Calculated properties

r2SCAN run on zirconium trialuminide (ZrAl3) [I4/mmm], cleavage fracture on (100) planes, D0₂₃ structure, cleaved between planes 2.00 Å apart, mixed Zr/Al termination on both surfaces finished: areal density of broken bonds = 46.5 per nm², elastic stiffness C′_33 (x′_3 along the plane normal) = 226 GPa